{"compound": "NaTaCrH6", "space_group": "F-43m", "method": "DFT (PBE)", "net magnetization [μ_B/atom]": 0.0}
{"compound": "CoPO3F", "space_group": "Cmc21", "method": "r2SCAN+U+rVV10", "mass density [g/cm3]": 3.84, "signed distance to the hull of all other phases (positive above) [meV atom⁻¹]": 14}
{"compound": "Li4V2O7", "space_group": "P1", "method": "r2SCAN+U", "calculated min. direct gap [eV]": 3.89}
{"compound": "Na3YCu2Se4", "space_group": "Pmma", "method": "hybrid DFT (HSE06)", "calculated band gap [eV]": 1.6}